First-principles data

| crystal | space group | system | functional | traction (at a rigid opening of 2.2 Å) [GPa] |
|---|---|---|---|---|
| silicon (Si) | Fd-3m | (111) cleavage with Cu occupying interstitial sites on the fracture plane, copper sheet concentration 1.95/nm², equivalent to 1 in every 4 primitive planar cells, neutral supercell, split at an interlayer distance of 2.36 Å | r2SCAN | 2.72 |